r2SCAN gives CoPd6Au in P4/mmm a field gradient Vzz (Au) of 1.26 ×10²¹ V/m² and a field gradient's asymmetry (Au) of 0.00.
r2SCAN predicts that Ti5VNi4 in Pmma has a field gradient Vzz (V) of 3.03 ×10²¹ V/m², a field gradient's asymmetry (V) of 0.71, a quadrupole coupling size (V) of 3.81 MHz and a highest NQR line (V) of 0.774 MHz.
r2SCAN gives orthorhombic C2 Ir1 La1 in #38 a field gradient Vzz (Ir) of 67.2 ×10²¹ V/m² and a field gradient's asymmetry (Ir) of 0.09.
r2SCAN predicts that orthorhombic Ag3 Pd3 Pt2 in #71 has a field gradient Vzz (Pt) of -5.22 ×10²¹ V/m² and a field gradient's asymmetry (Pt) of 0.65.